Crystal & System & Theory & Remark & Result \\
\hline
shorted metal-ferroelectric-metal structure of Pca2_1 Hf$_{0.5}$Zr$_{0.5}$O$_{2}$(001) with Ti-terminated TiN(111) as top and bottom electrodes & 8 cation planes thick, ordered alloy, rock-salt TiN strained to fit the film, abrupt single-domain model, polarization counted from cubic fluorite, with 1 O added for each outermost cation at its top interface, at the bottom electrode & RPBE on r2SCAN+rVV10 geometries & the same calculation in r2SCAN+rVV10 missed its lab check; a band edge is near the Fermi level in r2SCAN+rVV10, so carriers may spill into the film; electrons in the film probably pin an interface's barrier; includes any change in the interface's bonding & Δφ$_{Bn}$ on switching P from pointing toward the electrode to pointing away from it 0.44 eV \\
wurtzite Al$_{0.67}$Sc$_{0.33}$N(0001) thin-film capacitor with its top and bottom Pt(111) electrodes shorted together & 8 cation planes thick, ordered alloy with zigzag chains of the rarer cation, fcc Pt strained to fit the film, abrupt single-domain model, with Sc in place of all the outermost cations at its top interface, at the top electrode & r2SCAN+rVV10 & this method missed its lab check; includes any change in the interface's bonding & Δφ$_{Bn}$ on switching P from pointing toward the electrode to pointing away from it -0.78 eV; effective screening length λ$_{eff}$ -0.031 Å \\